Computed values

Compound	Theory	Structural energy difference relative to the Pbca form [meV per atom]
tetragonal HfO₂	GGA-PBEsol	37.48